DFT results

LDA predicts that TiHf2S4Se2 (Cm) has a formation energy of -1.49 eV per atom.